First-principles data

Fe7Ni3 [C2/m], (40-1) surface / r²SCAN / work function: 4.40 eV
tetragonal TlSr<sub>2</sub>CaCu<sub>2</sub>O<sub>7</sub> [No. 123], (110) slab / r²SCAN / work function: 5.35 eV